DFT results

Calculations on Ca₆Se₃O₂ (C2/m) ((001) plane strained biaxially by -0.5%) with DFT (r2SCAN) (remark: without LO-TO splitting) yield a highest zone-center phonon of 314 cm-1. Calculations on ordered Hg₀.₂₅Zn₀.₇₅Se₀.₂₅Te₀.₇₅ (R3m) (P = 1 GPa) with DFT (r2SCAN) (remark: without LO-TO splitting) yield a highest zone-center phonon of 221 cm-1. Calculations on Ba2CaZn3O3S3 (R3) (-4.5% biaxial strain in the (0001) plane) with DFT (PBEsol) (remark: without LO-TO splitting) yield a highest zone-center phonon of 550 cm-1. With DFT (PBEsol), we obtain for the barium iridium tin oxide BaIrSnO₆ (P312) (remark: not the ground state; without LO-TO splitting) a highest zone-center phonon of 681 cm-1. Calculations on titanite-type CaGe₂O₅ (C2/c) with hybrid DFT (HSE06) (remark: without LO-TO splitting) yield a highest zone-center phonon of 887 cm-1. With DFT-LDA, we obtain for CsSnBr3 (I4/mcm) (remark: without LO-TO splitting) a highest zone-center phonon of 159 cm-1. Calculations on the rubidium iridium sulfide RbIrS₂ (R3̄m) (at the lattice parameters of KIrS₂) with r2SCAN+D3(BJ)-ATM (remark: without LO-TO splitting) yield a highest zone-center phonon of 366 cm-1. Calculations on the titanium tantalum nickel silicide TiTaNi₂Si₂ (Amm2) with DFT (r2SCAN) (remark: without LO-TO splitting) yield a highest zone-center phonon of 422 cm-1.